We ran r²SCAN+rVV10 with HSE06 band edges on I41/amd HfSiO4(101) on P21/m HfS3(001) and found that its valence offset (film less substrate) is -0.382 eV and its conduction offset (film less substrate) is 4.97 eV.
When P42/mnm TiO2(101) on Pnma SnS(100), fit 2 is calculated with r²SCAN+rVV10 with HSE06 band edges, the valence offset (film less substrate) is -2.83 eV and the conduction offset (film less substrate) is -0.684 eV.
When a film of InGaO<sub>3</sub> (0001) [P6<sub>3</sub>/mmc] on InSe (0001) [P6<sub>3</sub>/mmc] is calculated with r²SCAN+rVV10 with HSE06 band edges, the valence offset (film less substrate) is -1.30 eV and the conduction offset (film less substrate) is 0.872 eV.
When Fm-3m CsF(100) on I-4 Cu2ZnGeTe4(001) is calculated with r²SCAN+rVV10 with HSE06 band edges, the valence offset (film less substrate) is -4.04 eV and the conduction offset (film less substrate) is 2.92 eV.